Calculated properties

Co2NiCu (R-3m, no. 166)
functional: r2SCAN
states at the Fermi level per eV per atom of its element (Co 3d): 0.88
states at the Fermi level per eV per atom of its element (Ni 3d): 1.02
states at the Fermi level per eV per atom of its element (Cu 3d): 0.17

FeNb4Se8 (P63/mmc, no. 194)
functional: r2SCAN
states at the Fermi level per eV per atom of its element (Fe 3d): 0.80
states at the Fermi level per eV per atom of its element (Nb 4d): 0.80
states at the Fermi level per eV per atom of its element (Se 4p): 0.13

AgScTe2O8 (Cmmm, no. 65)
functional: r2SCAN
states at the Fermi level per eV per atom of its element (Ag 4d): 0.26
states at the Fermi level per eV per atom of its element (Sc 3d): 0.003
states at the Fermi level per eV per atom of its element (Te 5s): 0.004
states at the Fermi level per eV per atom of its element (Te 5p): 0.002
states at the Fermi level per eV per atom of its element (O 2p): 0.020

Ba2PtAu (Amm2)
functional: r2SCAN
states at the Fermi level per eV per atom of its element (Ba 5d): 0.67
states at the Fermi level per eV per atom of its element (Pt 5d): 0.11
states at the Fermi level per eV per atom of its element (Au 5d): 0.033

SrScZn4 (P6/mmm)
functional: r2SCAN
states at the Fermi level per eV per atom of its element (Sr 4d): 0.69
states at the Fermi level per eV per atom of its element (Sc 3d): 0.89
states at the Fermi level per eV per atom of its element (Zn 3d): 0.006

TiNbRu2 (P4/mmm, no. 123)
functional: r2SCAN
states at the Fermi level per eV per atom of its element (Ti 3d): 0.32
states at the Fermi level per eV per atom of its element (Nb 4d): 1.25
states at the Fermi level per eV per atom of its element (Ru 4d): 0.50

YAuGa (P-6m2)
functional: r2SCAN
states at the Fermi level per eV per atom of its element (Y 4d): 0.51
states at the Fermi level per eV per atom of its element (Au 5d): 0.049
states at the Fermi level per eV per atom of its element (Ga 4s): 0.017
states at the Fermi level per eV per atom of its element (Ga 4p): 0.19

Ti4InC (Cmcm, no. 63)
functional: r2SCAN
states at the Fermi level per eV per atom of its element (Ti 3d): 0.90
states at the Fermi level per eV per atom of its element (In 5s): 0.007
states at the Fermi level per eV per atom of its element (In 5p): 0.076
states at the Fermi level per eV per atom of its element (C 2p): 0.060